Calculated properties

## polar o-ZrO₂ with 6.25% of the cations replaced by Sc and 1.56% of the O sites left vacant as compensation, (001) film, -3% biaxial strain, Zr₃₀Sc₂O₆₃ SQS cell, homogeneous polarization switching with polar and spacer layers interchanged
HSE06 on r2SCAN+rVV10 geometries results
calculated Eg (at the transition state): 5.23 eV

## B-substituted wurtzite GaN (20.8% cation-site substitution), stress-free, Ga₃₈B₁₀N₄₈ SQS supercell, one configuration
HSE06 on r2SCAN+rVV10 geometries results
remark: this method missed its lab check
calculated Eg (counting any defect levels): 3.49 eV